Relaxed structures from a DFT study of Fe on Ga's site near the interface of amorphous Al2O3 on amorphous InGa3Zn2O8

They can include metastable forms and reference structures, such as a clean host or a free molecule. Learned potentials proposed many of the starting structures, and made any amorphous part.

A periodic cell (Al52FeGa29In10O158Zn20, charge -2, net moment 3 μB), relaxed in r2SCAN:
270
Lattice="11 0 0 0 11 0 0 0 25.3497" pbc="T T T"
Ga 8.362 3.904 0.223
O 7.868 9.371 0.21
O 0.285 9.896 0.267
In 2.5 3.893 0.44
Zn 7.587 0.336 0.723
Zn 3.606 0.665 0.687
O 5.604 7.18 0.721
Ga 9.582 9.082 0.922
Ga 5.533 5.225 0.961
Ga 3.424 7.333 1.008
O 3.675 5.462 1.146
O 8.942 5.463 1.141
O 5.776 3.185 1.2
O 1.504 7.719 1.19
In 10.979 6.178 1.26
O 8.972 2.812 1.595
O 2.985 2.276 1.67
Zn 10.915 2.846 1.701
O 3.287 10.076 1.71
O 0.349 0.965 1.762
Zn 1.428 9.708 1.904
O 8.98 10.551 2.116
O 6.265 0.341 2.161
O 0.797 4.44 2.302
O 9.852 7.789 2.315
Ga 6.024 2.083 2.615
O 5.992 5.498 2.796
Zn 8.287 6.387 2.763
O 3.915 7.801 2.78
O 7.242 7.991 3.073
Ga 10.271 0.362 3.178
Zn 8.712 3.636 3.29
Ga 5.609 7.276 3.335
Ga 3.832 9.837 3.442
Ga 2.811 1.998 3.455
In 7.277 10.005 3.467
O 0.369 9.814 3.597
O 0.936 6.701 3.828
O 7.272 2.436 3.925
O 4.635 2.519 3.86
Zn 4.762 4.559 3.909
Ga 10.693 8.053 3.956
O 2.837 0.32 4.106
Ga 1.258 4.793 4.067
O 9.99 1.883 4.252
O 8.711 5.226 4.287
Zn 2.772 7.125 4.337
O 5.405 9.749 4.377
O 1.743 2.937 4.567
O 3.092 5.205 4.662
O 8.688 10.678 4.892
O 2.946 8.902 5.034
Zn 1.591 10.333 5.143
Ga 8.294 1.511 5.208
O 5.155 7.211 5.16
Ga 5.468 2.428 5.571
O 5.889 4.241 5.61
O 9.995 7.965 5.616
O 0.502 4.696 5.804
Zn 10.681 2.905 5.87
Ga 4.623 8.847 5.977
O 6.633 1.107 6.084
In 7.803 4.982 6.202
Zn 4.798 5.841 6.403
O 8.731 2.854 6.489
In 2.419 3.857 6.54
Zn 10.734 6.319 6.602
O 4.022 2.422 6.73
In 9.112 9.557 6.685
O 0.519 10.271 6.687
O 4.523 10.45 6.98
O 7.062 9.146 7.167
O 0.933 2.454 7.429
O 1.353 7.044 7.426
Ga 6.304 10.801 7.407
O 9.193 5.69 7.491
O 6.31 6.001 7.637
O 3.637 5.087 7.74
Zn 1.462 0.573 7.772
O 4.207 8.046 7.778
Ga 0.835 8.718 7.779
O 8.819 0.239 8.073
Ga 4.422 1.917 8.45
In 8.024 2.231 8.484
O 10.087 8.786 8.45
O 6.114 1.18 8.691
Zn 2.889 6.703 8.697
Ga 3.84 9.79 8.66
In 6.18 7.817 8.768
O 3.129 0.732 8.895
Ga 5.436 4.831 8.943
O 2.005 9.537 8.887
O 7.109 4.003 9.116
Ga 0.357 2.754 9.205
Zn 8.733 5.159 9.275
O 9.634 3.223 9.529
O 5.493 9.718 9.582
O 0.245 0.883 9.681
O 4.488 3.295 9.657
O 1.626 3.962 9.794
Ga 9.583 10.942 9.771
O 4.835 6.307 9.95
O 7.772 7.287 9.975
Ga 9.489 7.911 9.959
Zn 1.887 0.052 10.37
O 10.059 6.224 10.368
Zn 6.282 0.235 10.568
O 8.197 0.992 10.568
O 2.065 6.963 10.565
Ga 3.079 3.348 10.825
O 9.882 9.502 10.955
In 0.761 5.418 11.143
O 3 9.823 11.303
O 2.439 1.76 11.523
In 9.141 2.574 11.659
Ga 4.522 6.314 11.781
Zn 7.877 6.306 11.807
Ga 2.233 8.287 11.859
O 5.293 1.062 12.024
O 0.006 3.528 11.97
O 3.529 4.663 12.051
O 8.245 4.426 12.177
Zn 3.682 0.176 12.508
O 6.117 6.716 12.517
O 10.322 1.085 12.822
Ga 1.092 1.572 12.818
O 8.59 7.871 12.847
Ga 9.916 9.117 12.812
O 3.536 7.472 12.924
O 0.702 8.357 13.002
O 0.637 5.654 13.274
Fe 6.724 8.431 13.4
O 1.995 0.089 13.52
Ga 6.245 1.666 13.457
O 8.078 2.074 13.673
O 6.021 3.537 13.679
Al 0.066 4.063 13.678
Al 7.81 4.037 13.847
Zn 4.192 4.093 13.75
O 6.629 10.329 13.807
O 1.298 2.869 14.082
Al 0.744 7.07 14.26
O 9.742 10.037 14.409
Ga 9.468 0.945 14.593
O 9.572 4.03 14.604
Al 3.808 7.506 14.745
O 7.517 5.565 14.815
O 4.23 5.691 14.976
O 5.724 7.647 15.116
O 3.386 9.292 15.094
Al 2.037 10.481 15.15
O 5.557 1.393 15.23
O 2.144 6.81 15.247
O 10.364 7.296 15.302
Al 6.535 10.905 15.429
O 3.316 3.435 15.518
Al 5.895 5.842 15.595
Al 8.794 6.509 15.703
Al 1.501 2.531 15.85
O 10.583 1.914 15.916
Al 2.608 5.149 15.871
Al 9.971 9.011 15.896
O 8.16 0.354 15.999
O 2.328 0.967 16.05
O 0.899 4.3 16.14
O 8.317 8.228 16.107
O 0.698 9.674 16.05
Al 4.83 2.738 16.195
Al 9.897 3.594 16.391
O 5.844 4.173 16.495
O 5.768 9.826 16.549
Al 6.616 8.226 16.704
Al 4.105 9.35 16.73
O 8.166 2.906 16.947
O 9.074 5.214 16.931
O 4.146 7.669 17.103
O 6.77 6.394 17.167
Al 7.387 4.468 17.333
Al 8.085 1.258 17.515
O 2.727 5.332 17.624
O 2.961 10.209 17.646
O 4.384 1.987 17.694
O 1.641 2.545 17.82
Al 1.2 9.635 17.783
Al 2.773 1.036 17.924
O 10.398 3.48 18.223
Al 1.264 4.37 18.212
Al 2.962 6.997 18.181
O 1.495 7.971 18.242
O 10.292 9.135 18.16
O 6.634 0.653 18.334
O 6.942 8.566 18.446
O 9.459 0.853 18.547
O 0.988 0.216 18.61
Al 0.031 1.827 18.564
O 0.212 5.761 18.581
Al 7.344 6.869 18.913
Al 9.561 5.077 18.95
Al 10.843 7.459 18.962
O 7.603 4.796 19.072
O 9.085 6.885 19.11
Al 5.226 1.579 19.222
Al 6.478 10.085 19.358
Al 9.552 10.264 19.37
O 3.497 0.938 19.684
O 4.84 9.368 19.686
O 3.541 6.833 19.822
O 1.952 4.273 20.04
O 6.059 2.935 20.132
O 6.054 6.463 20.075
O 8.046 10.075 20.237
O 0.561 1.899 20.284
Al 1.079 0.155 20.495
Al 6.248 4.723 20.502
O 5.822 0.488 20.63
O 2.197 9.745 20.601
O 9.876 4.711 20.677
O 0.288 7.503 20.685
Al 5.004 7.84 20.66
Al 3.873 10.477 20.69
Al 3.017 5.493 20.809
O 10.527 10.337 20.804
Al 1.401 3.065 21.225
O 4.454 4.612 21.377
Al 6.658 1.846 21.481
Al 0.138 5.833 21.534
Al 1.83 8.149 21.541
O 6.348 8.555 21.665
O 1.896 6.249 21.943
O 3.686 8.225 21.909
Al 7.696 9.565 21.902
O 8.338 2.349 21.976
O 7.274 4.892 22.024
Al 8.962 4.227 22.145
O 2.773 2.463 22.245
O 1.111 0.392 22.296
O 0.505 3.99 22.399
O 4.013 10.945 22.491
Al 10.721 10.175 22.61
Al 4.212 3.414 22.662
O 9.188 9.054 22.73
O 5.707 2.482 22.844
O 9.864 6.04 22.764
O 7.196 0.091 22.867
O 0.909 8.822 23.044
Al 2.579 0.842 23.053
Al 6.65 5.768 23.444
O 5.073 6.381 23.43
Al 8.523 1.354 23.462
Al 4.294 7.908 23.501
Al 5.468 10.802 23.538
Al 9.322 7.471 23.557
O 10.027 0.478 23.881
O 9.322 3.776 23.937
Al 0.088 3.972 24.074
O 7.653 7.105 24.055
O 5.451 9.146 24.172
O 4.092 3.496 24.423
O 2.958 8.009 24.643
O 2.162 0.57 24.708
Al 5.754 2.607 24.766
O 6.687 4.574 24.82
Al 1.13 8.381 24.787
O 5.164 0.879 24.895
O 7.58 1.92 24.862
O 0.965 5.174 24.997
O 10.341 7.699 24.991
O 0.55 2.597 25.086
Al 6.653 8.195 25.081
Al 0.449 0.752 25.239

A periodic cell (Al52FeGa29In10O158Zn20, charge +1, net moment 4 μB), relaxed in r2SCAN:
270
Lattice="11 0 0 0 11 0 0 0 25.3497" pbc="T T T"
O 7.918 9.36 0.248
Ga 8.406 3.858 0.254
O 0.366 9.928 0.323
In 2.6 3.886 0.406
Zn 7.627 0.33 0.631
Zn 3.701 0.648 0.705
O 5.71 7.159 0.748
Ga 9.661 9.096 0.903
Ga 5.604 5.209 0.978
Ga 3.485 7.321 1.05
O 9.011 5.437 1.074
O 5.87 3.175 1.22
O 3.744 5.452 1.167
In 0.034 6.195 1.197
O 1.575 7.735 1.227
O 9.104 2.741 1.558
O 3.065 2.278 1.67
Zn 0.034 2.895 1.697
O 0.481 1.01 1.83
O 3.345 10.095 1.764
Zn 1.495 9.699 1.965
O 6.326 0.333 2.085
O 9.076 10.551 2.114
O 0.822 4.519 2.306
O 9.895 7.769 2.274
Ga 6.021 2.04 2.628
Zn 8.354 6.334 2.706
O 3.987 7.792 2.813
O 5.99 5.437 2.853
Ga 10.354 0.37 3.171
O 7.3 7.907 3.16
Zn 8.771 3.418 3.279
In 7.338 9.953 3.307
Ga 2.756 1.934 3.426
Ga 5.653 7.209 3.38
Ga 3.869 9.851 3.493
O 0.411 9.813 3.655
O 4.605 2.438 3.868
Zn 4.703 4.461 3.864
O 1.006 6.765 3.925
Ga 10.711 8.065 3.912
O 7.253 2.357 3.965
Ga 1.255 4.855 4.061
O 2.798 0.292 4.171
O 8.751 5.076 4.16
O 9.907 1.779 4.313
O 5.501 9.86 4.335
Zn 2.848 7.158 4.402
O 1.706 2.961 4.49
O 3.108 5.202 4.713
O 8.545 10.582 4.924
O 3.135 8.907 5.1
O 5.209 7.217 5.227
Ga 8.15 1.373 5.296
Zn 1.672 10.169 5.265
O 9.794 7.864 5.442
Ga 5.323 2.293 5.617
O 5.761 4.134 5.657
Zn 10.591 2.901 5.78
O 0.42 4.685 5.764
In 7.71 4.796 5.94
Ga 4.948 8.989 5.929
O 6.506 1.061 6.23
Zn 4.693 5.78 6.36
O 8.632 2.787 6.514
In 2.323 3.783 6.475
Zn 10.551 6.302 6.456
In 8.722 9.249 6.529
O 3.836 2.3 6.721
O 0.577 10.086 6.793
O 6.699 8.915 7.02
O 8.884 5.765 7.236
O 4.507 10.268 7.223
O 0.829 2.443 7.311
O 1.073 7.124 7.348
Zn 1.287 0.576 7.676
O 3.456 5.051 7.712
Ga 6.299 10.709 7.737
O 5.987 5.901 7.788
O 8.28 0.063 7.981
Ga 0.478 8.677 8.024
O 9.625 8.7 8.323
Ga 4.135 1.716 8.437
In 7.791 2.265 8.483
Zn 2.526 6.601 8.468
O 3.902 7.98 8.587
O 2.856 0.447 8.849
O 5.887 1.277 8.796
In 5.992 7.718 8.827
Ga 5.148 4.673 8.957
Zn 8.648 5.164 9.01
Ga 0.128 2.664 9.054
Ga 3.855 9.757 9.116
O 10.912 0.798 9.24
O 6.924 4.019 9.344
O 9.473 3.312 9.4
O 5.78 9.806 9.542
O 4.142 3.171 9.578
Ga 9.316 10.839 9.565
O 1.033 9.125 9.697
O 1.392 3.751 9.81
O 10.049 6.249 9.955
O 7.531 7.048 10.027
Ga 9.181 7.842 9.953
O 8.127 1.1 10.416
O 2.019 6.5 10.409
Zn 1.421 10.983 10.446
O 5.077 5.865 10.482
Zn 6.258 0.379 10.666
O 9.274 9.466 10.793
Ga 2.821 3.1 10.876
O 3.15 9.711 10.93
In 0.352 5.165 11.036
Zn 6.924 5.439 11.045
Ga 1.86 8.324 11.221
O 2.345 1.477 11.442
Ga 3.526 6.04 11.453
In 8.942 2.583 11.62
O 10.965 0.167 11.967
O 10.768 3.343 12.014
O 3.276 4.353 12.15
O 8.175 4.538 12.094
O 5.361 0.901 12.23
O 2.997 7.41 12.544
O 0.468 8.307 12.559
Ga 9.999 9.645 12.588
Zn 4.032 10.457 12.574
Ga 1.311 1.018 12.912
O 0.546 5.489 13.089
O 5.083 8.793 13.111
O 8.314 8.81 13.149
O 8.295 1.682 13.479
O 6.269 3.508 13.638
Ga 6.333 1.567 13.676
Al 0.068 3.89 13.727
Zn 4.502 4.306 13.701
O 2.373 10.727 13.652
Al 7.849 4.354 13.831
Al 0.802 7.04 13.836
Fe 6.692 9.063 13.766
O 1.062 2.416 14.025
Al 3.817 7.65 14.131
O 4.781 6.158 14.36
O 10.047 10.363 14.388
O 6.548 10.733 14.411
O 9.46 3.914 14.532
O 7.634 5.815 14.81
Ga 9.321 0.989 14.897
O 2.216 6.699 14.88
O 10.45 7.369 14.938
O 3.551 9.061 15.207
O 3.423 3.803 15.325
O 6.373 8.007 15.289
O 5.559 1.745 15.449
Al 2.349 10.386 15.401
Al 10.258 9.069 15.586
O 0.749 4.231 15.652
Al 2.321 5.16 15.74
Al 5.985 6.261 15.668
Al 8.944 6.699 15.718
Al 1.314 2.416 15.816
O 2.398 1.056 16.031
O 10.514 1.947 16.089
O 0.844 9.635 16.116
Al 6.389 0.361 16.2
O 8.192 0.475 16.255
Al 4.784 3.122 16.286
O 8.77 8.429 16.312
Al 9.903 3.725 16.366
O 5.855 4.548 16.502
Al 4.271 9.085 16.833
O 8.217 3.127 16.931
O 9.255 5.372 16.882
Al 7.077 8.515 16.893
O 5.831 9.859 16.892
O 7.069 6.607 17.221
O 4.374 7.39 17.163
Al 7.47 4.713 17.291
O 3.037 10.193 17.426
O 2.552 5.301 17.481
Al 8.206 1.545 17.667
O 1.62 2.65 17.722
O 4.282 2.318 17.758
Al 2.817 1.116 17.875
Al 1.274 9.62 17.873
O 6.562 1.08 18.02
O 10.472 3.587 18.226
Al 3.039 6.873 18.154
O 1.652 7.948 18.278
Al 1.335 4.361 18.445
Al 0.093 1.888 18.546
O 10.538 9.207 18.497
O 1.131 0.298 18.57
O 9.525 0.981 18.673
O 7.2 8.643 18.661
O 0.346 5.794 18.765
Al 9.665 5.134 19.01
Al 7.489 6.899 19.027
O 7.702 4.868 19.068
Al 10.964 7.52 19.1
Al 5.268 1.683 19.155
O 9.221 6.91 19.222
Al 9.632 10.365 19.473
O 3.562 0.931 19.594
O 4.784 9.274 19.63
O 3.619 6.708 19.802
Al 6.505 9.825 19.809
O 2.112 4.22 20.104
O 6.153 6.477 20.145
O 6.164 2.92 20.188
O 0.67 1.956 20.251
O 8.151 10.309 20.36
Al 1.161 0.211 20.494
O 5.867 0.461 20.478
Al 6.337 4.708 20.529
Al 4.974 7.768 20.615
O 2.244 9.767 20.605
Al 3.922 10.494 20.614
O 9.974 4.718 20.724
O 0.35 7.529 20.835
Al 3.112 5.469 20.899
O 10.608 10.458 20.901
Al 1.525 3.016 21.288
O 4.576 4.623 21.427
O 6.454 8.782 21.407
Al 6.768 1.73 21.506
Al 0.231 5.818 21.603
Al 1.889 8.183 21.6
O 8.443 2.369 21.936
O 3.752 8.179 21.913
O 7.372 4.897 22.046
O 1.983 6.238 22
Al 7.846 9.679 21.991
Al 9.026 4.198 22.118
O 1.224 0.494 22.299
O 2.918 2.455 22.27
O 0.626 3.97 22.421
O 4.106 10.93 22.44
Al 4.349 3.4 22.671
Al 10.838 10.27 22.663
O 7.197 0.16 22.822
O 9.3 9.089 22.799
O 5.815 2.45 22.854
O 9.966 5.954 22.883
Al 2.707 0.837 23.068
O 1.035 8.918 23.1
O 5.186 6.416 23.432
Al 8.813 1.695 23.544
Al 6.744 5.762 23.458
Al 4.349 7.902 23.519
Al 5.538 10.809 23.514
Al 9.426 7.465 23.559
O 10.157 0.568 23.943
O 9.42 3.567 23.922
O 7.739 7.131 24.014
Al 0.183 3.977 24.078
O 5.562 9.128 24.102
O 4.211 3.509 24.433
O 2.266 0.548 24.72
O 3.049 8.025 24.691
Al 5.834 2.587 24.766
O 6.777 4.577 24.834
Al 1.23 8.435 24.825
O 5.233 0.861 24.893
O 7.648 1.954 24.872
O 1.055 5.184 24.99
O 10.443 7.73 24.987
O 0.695 2.624 25.117
Al 6.723 8.175 25.068
Al 0.574 0.777 25.283

A periodic cell (Al52FeGa29In10O158Zn20, charge +3, net moment 2 μB), relaxed in r2SCAN:
270
Lattice="11 0 0 0 11 0 0 0 25.3497" pbc="T T T"
Ga 8.373 3.855 0.238
O 7.896 9.354 0.24
O 0.355 9.902 0.312
In 2.592 3.877 0.427
Zn 7.61 0.331 0.629
Zn 3.677 0.625 0.711
O 5.654 7.141 0.678
Ga 9.646 9.084 0.893
Ga 5.592 5.202 0.986
O 8.989 5.433 1.039
Ga 3.498 7.314 1.052
O 5.875 3.179 1.211
O 3.736 5.437 1.185
In 0.018 6.186 1.195
O 1.572 7.711 1.222
O 9.096 2.721 1.511
O 3.071 2.26 1.68
Zn 0.028 2.864 1.681
O 3.349 10.048 1.749
O 0.487 0.985 1.807
Zn 1.496 9.652 1.952
O 6.324 0.342 2.102
O 9.066 10.536 2.095
O 0.795 4.497 2.288
O 9.88 7.763 2.274
Ga 6.013 2.053 2.628
Zn 8.324 6.333 2.651
O 4.008 7.768 2.838
O 6.013 5.448 2.855
Ga 10.362 0.339 3.134
Zn 8.789 3.42 3.222
O 7.29 7.894 3.162
In 7.337 9.939 3.295
Ga 2.77 1.924 3.439
Ga 5.657 7.195 3.469
Ga 3.882 9.812 3.478
O 0.41 9.796 3.646
O 4.613 2.47 3.884
Zn 4.708 4.493 3.866
O 0.989 6.772 3.925
Ga 10.688 8.056 3.918
O 7.258 2.398 3.955
Ga 1.22 4.864 4.029
O 8.83 5.087 4.088
O 2.837 0.271 4.161
O 9.913 1.76 4.247
O 5.509 9.808 4.338
Zn 2.845 7.123 4.415
O 1.662 2.92 4.485
O 3.07 5.171 4.615
O 8.55 10.574 4.907
O 3.142 8.873 5.113
Ga 8.187 1.377 5.232
Zn 1.681 10.147 5.219
O 5.235 7.17 5.323
O 9.844 7.903 5.507
Ga 5.376 2.351 5.612
Zn 10.713 2.831 5.679
O 5.85 4.184 5.675
O 0.395 4.69 5.734
In 7.849 4.763 5.865
Ga 4.94 8.966 5.932
O 6.549 1.097 6.216
O 8.721 2.784 6.44
In 2.348 3.826 6.399
Zn 4.818 5.722 6.517
Zn 10.567 6.293 6.482
In 8.758 9.29 6.548
O 3.888 2.349 6.72
O 0.659 10.13 6.803
O 6.74 8.943 7.036
O 4.53 10.264 7.217
O 0.915 2.436 7.27
O 8.854 5.819 7.257
O 1.002 7.148 7.468
Zn 1.457 0.606 7.626
O 3.358 5.116 7.598
Ga 6.321 10.763 7.69
O 8.324 0.097 7.933
O 5.996 5.889 8.042
Ga 0.538 8.764 8.049
Ga 4.233 1.865 8.445
In 7.907 2.242 8.362
Zn 2.585 6.639 8.41
O 9.68 8.938 8.471
O 3.942 8.018 8.674
O 5.954 1.333 8.782
In 6.051 7.808 8.818
O 2.975 0.549 8.879
Ga 0.234 2.636 9.002
Zn 8.659 5.191 9.041
Ga 3.942 9.825 9.101
O 0.017 0.779 9.228
O 9.606 3.334 9.306
Ga 5.511 4.689 9.344
O 7.167 3.906 9.428
O 5.839 9.878 9.535
Ga 9.413 10.805 9.502
O 4.282 3.305 9.625
O 1.104 9.206 9.729
O 1.48 3.705 9.839
O 10.036 6.288 10.02
Ga 9.293 7.936 10.036
O 7.583 7.323 10.109
Zn 1.61 0.098 10.419
O 8.232 1.091 10.358
O 2.103 6.52 10.4
Zn 6.37 0.427 10.634
O 5.247 5.927 10.778
Ga 2.939 3.169 10.885
In 0.419 5.16 10.97
O 9.341 9.542 10.985
O 3.264 9.721 10.951
Ga 1.981 8.342 11.149
In 8.874 2.763 11.377
O 2.674 1.517 11.498
Ga 3.574 6.077 11.489
Zn 7.074 6.163 11.55
O 0.282 0.356 11.952
O 10.709 3.385 11.972
O 8.112 4.616 12.011
O 3.289 4.405 12.202
O 5.511 0.816 12.286
O 0.586 8.372 12.501
Ga 10.447 9.848 12.451
O 2.909 7.37 12.635
Zn 4.122 10.449 12.576
Ga 1.612 1.152 12.947
O 0.544 5.515 13.043
O 5.02 8.618 13.156
O 7.476 7.194 13.3
O 8.231 1.765 13.414
Ga 6.341 1.717 13.637
O 6.25 3.623 13.736
Al 0.036 3.917 13.657
Al 7.871 4.357 13.706
Al 0.873 7.064 13.741
O 2.511 10.755 13.709
Zn 4.462 4.386 13.767
O 1.13 2.523 13.996
Fe 6.498 8.747 13.962
Al 3.681 7.595 14.24
O 9.836 10.28 14.175
O 7.849 6.141 14.321
O 9.422 3.973 14.474
O 6.633 10.346 14.465
O 4.627 6.138 14.633
Ga 9.264 1.007 14.777
O 10.484 7.475 14.798
O 2.13 6.701 14.95
O 3.371 3.758 15.349
O 3.537 9.014 15.308
O 5.55 1.638 15.362
O 6.262 7.85 15.465
Al 10.227 9.13 15.486
Al 2.377 10.4 15.456
Al 9.054 6.758 15.563
O 0.677 4.247 15.674
Al 1.268 2.437 15.801
Al 2.26 5.132 15.752
O 10.454 1.951 15.945
O 2.352 1.082 16.039
O 0.764 9.737 16.064
Al 6.379 0.288 16.199
O 8.173 0.467 16.165
Al 5.461 6.319 16.202
O 8.733 8.422 16.196
Al 4.749 3.038 16.256
Al 9.842 3.735 16.307
O 5.768 4.516 16.58
O 9.08 5.391 16.648
O 8.158 3.123 16.86
O 5.819 9.806 16.938
Al 7.104 8.473 16.951
Al 4.234 9.078 16.964
O 4.301 7.322 17.234
Al 7.425 4.702 17.302
O 6.931 6.57 17.32
O 2.967 10.2 17.417
O 2.531 5.273 17.488
Al 8.183 1.542 17.6
O 4.25 2.25 17.721
O 1.541 2.653 17.726
Al 2.752 1.123 17.892
O 6.539 1.071 17.948
Al 1.173 9.636 17.852
O 10.363 3.579 18.181
Al 2.909 6.835 18.22
O 1.583 7.958 18.215
Al 1.282 4.354 18.438
O 10.462 9.189 18.471
O 1.068 0.303 18.562
O 9.479 0.963 18.624
Al 0.03 1.895 18.578
O 0.263 5.78 18.646
O 7.236 8.615 18.689
Al 5.244 1.643 19.137
O 7.719 4.829 19.064
Al 9.628 5.087 19.094
Al 7.457 6.853 19.091
Al 10.907 7.499 19.085
O 9.187 6.866 19.239
Al 9.583 10.36 19.472
O 3.515 0.91 19.582
O 4.751 9.223 19.568
O 3.546 6.699 19.83
Al 6.478 9.792 19.807
O 2.028 4.247 20.109
O 6.087 6.416 20.137
O 6.146 2.873 20.165
O 0.619 1.954 20.259
O 5.818 0.416 20.428
O 8.109 10.317 20.365
Al 1.129 0.196 20.494
Al 6.268 4.65 20.564
Al 4.944 7.741 20.634
O 2.206 9.745 20.564
Al 3.89 10.46 20.598
O 9.998 4.669 20.754
O 0.366 7.46 20.794
Al 3.071 5.452 20.94
O 10.578 10.434 20.883
Al 1.484 3.01 21.297
O 4.526 4.562 21.401
O 6.428 8.74 21.363
Al 6.747 1.676 21.513
Al 1.866 8.174 21.599
Al 0.239 5.791 21.666
O 8.419 2.351 21.937
O 3.725 8.22 21.898
O 7.344 4.88 22.033
Al 7.801 9.657 21.992
Al 8.996 4.188 22.135
O 1.982 6.245 22.057
O 1.193 0.471 22.286
O 2.879 2.43 22.253
O 0.642 3.987 22.448
O 4.076 10.922 22.415
Al 4.31 3.362 22.674
Al 10.801 10.252 22.659
O 7.12 0.134 22.776
O 5.782 2.427 22.836
O 9.264 9.075 22.784
O 9.918 5.95 22.872
Al 2.676 0.815 23.058
O 0.998 8.895 23.082
O 5.153 6.409 23.301
Al 6.708 5.76 23.443
Al 4.32 7.889 23.506
Al 5.49 10.802 23.515
Al 8.829 1.715 23.553
Al 9.389 7.457 23.565
O 10.14 0.551 23.934
O 9.417 3.554 23.912
O 7.698 7.131 23.998
Al 0.182 3.951 24.1
O 5.537 9.116 24.075
O 4.185 3.489 24.43
O 2.257 0.512 24.708
O 3.029 8.002 24.68
O 7.624 1.941 24.846
Al 5.813 2.575 24.758
O 6.747 4.574 24.81
Al 1.216 8.411 24.815
O 5.21 0.85 24.896
O 1.041 5.169 24.997
O 10.42 7.714 24.981
O 0.699 2.593 25.107
Al 6.696 8.181 25.058
Al 0.57 0.746 25.279
